DFT results

We ran DFT-r2SCAN on NiSi (MnP-type), (111) twin boundary, Ru on Ni site (Ni substitutional site, 1.6 Å off the boundary plane, 1 solute/1.14 nm²) (remark: not checked against measurements) and found that its impurity segregation energy with respect to a substitutional lattice site in bulk NiSi (negative if bound) is 0.30 eV. When As_Si-Cl_C in 4H-CSi (4H polytype, charge +2, on the Si site with 4 C at 1.89 to 1.90 Å and the C site with 4 Si at 1.89 Å, atom: As with 3 C at 1.91 to 1.92 Å and 2 Si at 2.47 Å, part of the defect) is calculated with r2SCAN ΔSCF (remark: such values missed their lab check), the As 3d XPS chemical shift vs. As on the Si site (q = +1) is -1.36 eV, the initial-state contribution to the As 3d core-level shift relative to substitutional As on the Si site in charge state +1 is -1.21 eV and the core-hole screening contribution to the As 3d binding-energy shift with respect to substitutional As_Si with charge +1 is -0.15 eV. We ran DFT-HSE06 on Ni on Nb's site in B-Nb2O5 (C2/c) (with the pure elements as reservoirs) (remark: a hybrid suits this metal reservoir poorly; not checked against measurements) and found that its defect formation energy at mid-gap is 8.04 eV, its favored charge state for the Fermi level at the gap center is -3 e, its formation energy in the +3 charge state with the Fermi level at the valence band maximum is 5.65 eV, its formation energy in the +1 charge state with the Fermi level at the valence band maximum is 7.88 eV, its formation energy in the -2 charge state with the Fermi level at the valence band maximum is 12.55 eV and its formation energy in the -3 charge state with the Fermi level at the valence band maximum is 14.16 eV. When a Se atom (in C5H14OSbSeSi; bonded to Si and Sb) of the adsorbed product of the step O-Sb(OEt)2* + Se(SiMe3)2 → O-Sb(OEt)(Se(SiMe3))* + SiMe3(OEt) (earlier: Sb(OEt)3 binds at O-H and loses OEt as EtOH) on low-cristobalite SiO2 (101) facet terminated by single silanols at 4.9/nm² (surface coverage 0.61 nm⁻²) is calculated with r2SCAN ΔSCF on r2SCAN+rVV10 geometries (remark: not checked against measurements; the product may have lower forms), the initial-state part of the Se 3d5/2 shift (relative to Se bonded to 2 Si in gaseous Se(SiMe3)2) is 0.83 eV. When the aqueous cleavage of the Zr-O bond of Zr(OH)3-OZr(OH)3 (a cluster model of ZrO2) by OH⁻ (3 further explicit waters, etchant at 1 mol/L, hydrolysis) is calculated with PBE0-D3(BJ)/SMD//B3LYP-D4 (remark: this method missed its lab check; the change with temperature is unreliable; the metal has fewer neighbors than in many solids, so may react far more easily than its film; the metal may hold too few waters; ωB97M-V's barriers on metals are below measured ones; forms with a further bridge, which can be much lower, were left out), the base-10 logarithm of the per-bond Eyring rate in s⁻¹ at 80 °C and an etchant concentration of 1 mol L⁻¹ is 6.6. When the gas-phase dissociative electron attachment e⁻ + SbMe2Ph → SbMePh⁻ + CH3 is calculated with PBE0-D3(BJ)//ωB97X-D3(BJ) (remark: not checked against measurements), the thermodynamic threshold (T = 0 K) is 1.19 eV. When a-InGaZnO (In:Ga:Zn = 1:2:1) with one O atom replaced by N (at the oxygen site bound to gallium at 1.82 and 1.87 Å and to indium at 2.08 Å before defect formation) is calculated with HSE06 (relaxed in HSE06) (remark: a learned potential made the glass; not checked against measurements, and a related check on crystals missed; one site in one model; includes a lasting rearrangement of the glass), the effective U parameter (correlation energy) is 0.64 eV. We ran PBEsol + non-self-consistent spin-orbit coupling on rescaled r2SCAN geometries on a free-standing 1.18 nm thick (001) film of W2N (I41/amd) (18 atomic layers, both faces W-terminated and cut 0.14 Å above the next N layer, 300 K, current along the more conductive in-plane <100> axis) (remark: not checked against measurements) and found that its width-normalised ballistic conductance for a chemical potential shift of -0.2 eV is 10.3 G₀/nm, its width-normalised ballistic conductance for a chemical potential shift of -0.1 eV is 11.2 G₀/nm, its width-normalised ballistic conductance for a chemical potential shift of +0.1 eV is 10.7 G₀/nm and its width-normalised ballistic conductance for a chemical potential shift of +0.2 eV is 10.3 G₀/nm. We ran r2SCAN ΔSCF on r2SCAN+rVV10 geometries on a C atom (bonded to O and 2 C, and to O of the surface) of intact adsorbed hexafluoroacetylacetone (enol) on hydroxylated wurtzite ZnO(0001), with 5.6 bridging OH per nm² (coverage 0.92 per nm²) (remark: not checked against measurements; the slab has an unscreened polarization field; a bond of the surface opens) and found that its C 1s BE shift from the C site in an isolated Hhfac molecule coordinated to O and 2 C (adjacent non-hydrogen atoms at 1.31, 1.36 and 1.52 Å) is -2.82 eV, its initial-state part of the C 1s shift (relative to C bonded to O and 2 C in gaseous Hhfac, 1.31, 1.36 and 1.52 Å from its heavy neighbours) is -1.77 eV and its final-state (screening) part of the C 1s shift (relative to C bonded to O and 2 C in gaseous Hhfac, 1.31, 1.36 and 1.52 Å from its heavy neighbours) is -1.05 eV. When Zr substituting for Ni at the Σ5 (210)[001] symmetric tilt grain boundary in CsCl-type NiAl (0.37 nm² of GB area per Zr atom, stretched perpendicular to the GB plane at 0 K, in-plane lattice parameters fixed, bicrystal of 88 sites, 5.7 Å minimum width, GBs 14 Å apart, strain measured from the undoped bicrystal length, tension taken as positive) is calculated with DFT-PBEsol (remark: a rearranged structure's, as it has already given way in part), the normal stress σn (ε = 12%) is 8.8 GPa, the normal stress σn (ε = 15%) is 12.4 GPa and the normal stress σn (ε = 18%) is 14.9 GPa. We ran HSE06 ΔSCF on r2SCAN+rVV10 geometries on an F atom (no bond to the surface; accepting 2 H bonds from N) of reacted ClF3 (split into ClF2 (with no bond to the surface) and F (on H)) on NH2-terminated AlN(0001) with NH3 replacing NH2 on one in four of the top Al atoms (surface coverage 1.00 nm⁻²) (remark: not checked against measurements; the slab has an unscreened polarization field; other products may be lower) and found that its EB(F 1s) minus mean EB of the 3 F bonded to Cl in gaseous ClF3 is -6.50 eV. When an O atom (bonded to 2 In and 2 Zn; 3.33 Å from the defect) at interstitial H (charge -1; as H on metal; nearest metals In at 1.9 Å, In at 2.0 Å, Zn at 2.5 Å, Zn at 2.8 Å and In at 3.0 Å) in amorphous oxide of In and Zn in the atomic ratio 2:1 is calculated with DFT-r2SCAN (remark: such values missed their lab check; a learned potential made the glass; usually not the lowest form at this charge), the ¹⁷O quadrupole coupling C_Q (eQV_zz/h) is 2.52 MHz and the electric-field-gradient (EFG) asymmetry η is 0.70. When the reactant complex of the gas-phase oxidative addition MoCp(CO)(NO) + HBr → MoHCpBr(CO)(NO) (multiplicity: singlet) is calculated with PBE0-D3(BJ)//ωB97X-D3(BJ) (ωB97X-V for some structures) (remark: not checked against measurements), the ΔH(298 K) relative to separated reactants is -83.5 kJ/mol. When Pt_Si-Li_i in Si (charge 0, spin 1/2, about C1 symmetry, nucleus: Si with 4 Si at 2.35 to 2.36 Å, 5.96 Å from the atom with the most spin, mean of 2 alike) is calculated with DFT-HSE06 (remark: the ground state is unsure; the isotropic part lacks core polarization), the Fermi-contact hyperfine coupling a for silicon-29 is -25.3 MHz and the anisotropic ²⁹Si hyperfine constant b (A∥ = a + 2b) is -4.00 MHz. When a Mg atom (bonded to 3 C, and to 3 O of the surface) of intact adsorbed MgCp2 on bare (-111) surface of monoclinic HfO2 (surface coverage 0.76 nm⁻²) is calculated with HSE06 ΔSCF on r2SCAN+rVV10 geometries (remark: not checked against measurements; partly dissociated, with a bond stretched by over 18%), the core-level shift ΔEB of Mg 2p3/2 referenced to Mg bonded to 10 C in isolated Cp2Mg molecules is -1.15 eV. When interstitial H in the near-interface region of the Al2SiO5/GaN(0001) system (in a-Al2SiO5, 5.0 Å from interface 1 with the Ga face (0001) of GaN, relaxed with 1 O bond(s) at charge +1 and 1 Si bond(s) at charge -1) is calculated with DFT-HSE06 (remark: one site in one model; the H stays a proton, with its electrons on the stack's own atoms; this method missed its lab check), the Fermi contact coupling of 29Si at the atom carrying the most spin, charge state 0 is -464.9 MHz.